{"compound": "Rb2SmTmO4", "space_group": "P2/m, No. 10", "method": "r2SCAN", "electron density-of-states effective mass [m0]": 0.62, "effective density of states at the conduction band edge at room temperature [cm⁻³]": 1.2e+19, "energy separation between the two lowest conduction bands [eV]": 0.22, "effective mass of a hole (m*h) [m0]": 2.4, "valence band DOS mass [m0]": 5.9, "VB effective density of states at room temperature [cm⁻³]": 3.6e+20}
{"compound": "TlNpBr6", "space_group": "R-3, No. 148", "method": "r²SCAN+rVV10", "electron density-of-states effective mass [m0]": 3.4, "effective density of states at the conduction band edge at room temperature [cm⁻³]": 1.6e+20, "energy offset of the next same-spin conduction band [eV]": 0.05, "energy separation to the opposite-spin conduction band minimum [eV]": 1.01, "effective mass of a hole (m*h) [m0]": 1.6, "valence band DOS mass [m0]": 1.0}
{"compound": "RhS2", "space_group": "Pnma, No. 62", "method": "r2SCAN", "electron density-of-states effective mass [m0]": 2.8, "effective density of states at the conduction band edge at room temperature [cm⁻³]": 1.2e+20, "energy separation between the two lowest conduction bands [eV]": 0.00, "effective mass of a hole (m*h) [m0]": 1.5, "valence band DOS mass [m0]": 3.6, "VB effective density of states at room temperature [cm⁻³]": 1.7e+20}
{"compound": "Bi4Ti3O12", "space_group": "Pc, No. 7", "method": "r2SCAN", "electron density-of-states effective mass [m0]": 1.8, "effective density of states at the conduction band edge at room temperature [cm⁻³]": 6e+19, "energy separation between the two lowest conduction bands [eV]": 0.12, "effective mass of a hole (m*h) [m0]": 5.1, "valence band DOS mass [m0]": 6.8, "VB effective density of states at room temperature [cm⁻³]": 4.4e+20}
{"compound": "CaGeSeO6", "space_group": "P312, No. 149", "method": "r2SCAN", "electron density-of-states effective mass [m0]": 0.60, "effective density of states at the conduction band edge at room temperature [cm⁻³]": 1.2e+19, "energy separation between the two lowest conduction bands [eV]": 3.09, "effective mass of a hole (m*h) [m0]": 8.8, "valence band DOS mass [m0]": 24, "VB effective density of states at room temperature [cm⁻³]": 3e+21}
{"compound": "KCuHfF7", "space_group": "Cmcm, No. 63", "method": "r2SCAN", "electron density-of-states effective mass [m0]": 13, "effective density of states at the conduction band edge at room temperature [cm⁻³]": 1.2e+21, "energy offset of the next same-spin conduction band [eV]": 0.00, "valence band DOS mass [m0]": 21, "VB effective density of states at room temperature [cm⁻³]": 2.4e+21, "energy separation to the next valence band of the same spin [eV]": 0.00}
{"compound": "PrSm3S6", "space_group": "P21/m, No. 11", "method": "r²SCAN+rVV10", "electron density-of-states effective mass [m0]": 0.89, "effective density of states at the conduction band edge at room temperature [cm⁻³]": 2.1e+19, "energy separation between the two lowest conduction bands [eV]": 0.57, "effective mass of a hole (m*h) [m0]": 0.76, "valence band DOS mass [m0]": 0.98, "VB effective density of states at room temperature [cm⁻³]": 2.4e+19}
{"compound": "KEu(SO4)2", "space_group": "P-3m1, No. 164", "method": "r2SCAN", "electron density-of-states effective mass [m0]": 4.6, "effective density of states at the conduction band edge at room temperature [cm⁻³]": 2.4e+20, "energy separation to the opposite-spin conduction band minimum [eV]": 4.01, "effective mass of a hole (m*h) [m0]": 7.7, "valence band DOS mass [m0]": 9.8, "VB effective density of states at room temperature [cm⁻³]": 7.7e+20}